Computed values

Task: estimate the MACE-MPA-0+D3(BJ) (machine-learned potential) result for Rb2CdSeSO6 (space group R-3m) (R-3m order with 0% unlike pairs).
Answer: E_form -1.6 eV atom⁻¹

Q: What does DFT (PBEsol) give for a nanosheet of Ga₅SbSe₉?
A: The E_form is -0.4 eV atom⁻¹.

Q: What does DFT (PBEsol) give for rhombohedral ClKSe₃ (space group R3m, rhombohedral)?
A: The E_form is -0.4 eV atom⁻¹.

Q: What does DFT (PBEsol) give for Cd2Cu2S3Se (space group Cm)?
A: The E_form is -0.3 eV atom⁻¹.